DFT results

hexagonal TaNbC2 (P-6m2, #187) was studied in HSE, where its energy of formation equals -0.61 eV/atom.

tetragonal RuCo4 (I4/m, #87) was studied in GGA-PBEsol, where its energy of formation equals 0.11 eV/atom.